Sn$_{4}$GeTe$_{5}$ in I4 was studied in r2SCAN meta-GGA (remark: doubtful: it includes the strain energy of another functional's geometry), where its E$_{f}$ equals -0.2 eV/atom. InAlAs2 in P3m1 was studied in DFT (PBEsol), where its lowest q = 0 optical phonon frequency ν$_{opt}$ (minus sign if imaginary) equals 51.21 cm⁻¹. Within PBEsol+SOC, V$_{2}$HfSe$_{6}$ in C2/m is found to have a density of states N(E) averaged over approximately E$_{F}$ ± 0.2 eV of 0.480 states/eV per atom, a maximum site-projected spin moment of 1.117 Bohr magnetons and a maximum absolute m$_{orb}$ over all atomic sites of 0.011 Bohr magnetons. Within SOGGA, SnIn$_{2}$ZnSb$_{4}$ in Amm2 is found to have a 589 nm reflectivity of 40.96 %, a real refractive index (589 nm) of 4.073, an optical extinction coefficient at a wavelength of 589 nm of 1.364, a real refractive index (193 nm) of 0.745 and an optical extinction coefficient at a wavelength of 193 nm of 2.050. Within r2SCAN meta-GGA, AuTl$_{2}$K$_{3}$O$_{2}$Te in P-4m2 is found to have a volume per atom of 29 Å3/atom. Within PBEsol+SOC, Fe in Fm-3m is found to have a density of states N(E) averaged over approximately E$_{F}$ ± 0.2 eV of 1.644 states/eV per atom, a maximum site-projected spin moment of 0.420 Bohr magnetons and a maximum absolute m$_{orb}$ over all atomic sites of 0.010 Bohr magnetons. When Fe (fcc, Fm-3m) is measured, the ordered moment is 0.7 μB (for Fe, metastable fcc phase). Within MACE-MPA-0 (machine-learned potential), RhCo$_{4}$Ir$_{3}$ in P4mm is found to have a G$_{VRH}$ of 141.7 GPa, an isotropic Young's modulus in the Voigt–Reuss–Hill (VRH) scheme of 362.6 GPa, an elastic modulus C$_{11}$ of 499.0 GPa, an elastic modulus C$_{12}$ of 128.6 GPa, an elastic modulus C$_{13}$ of 212.6 GPa and an elastic modulus C$_{33}$ of 367.9 GPa. Li3ScBi2 in P-3m1 was studied in SevenNet-0 (machine-learned potential), where its elastic modulus C$_{44}$ equals 16.48 GPa, its ν$_{VRH}$ equals 0.312, its aggregate compressional wave velocity V$_{P}$ equals 3.223 km/s, its polycrystalline transverse sound velocity equals 1.686 km/s and its θ$_{D}$^el equals 203.0 K. Within PET-OMat-S (machine-learned potential), TaAlSi in P3112 (remark: without LO-TO splitting) is found to have a maximum zone-center phonon frequency (no LO-TO splitting) of 382 cm⁻¹. V$_{2}$NbS$_{2}$Se$_{4}$ in P3m1 (NM calculation) was studied in rev-vdW-DF2, where its a-axis length equals 3.311 Å, its cell parameter along the c axis equals 19.03 Å, its theoretical density equals 5.281 g/cm³ and its mean nearest-neighbor separation equals 2.482 Å. Within rVV10, Ta$_{2}$TiHfSe$_{2}$Te$_{6}$ in P1 is found to have a volume per atom of 28 Å3/atom. Within BLYP, H$_{4}$MnAs$_{3}$NS$_{6}$ in R3 is found to have a maximum site-projected spin moment of 4.457 Bohr magnetons.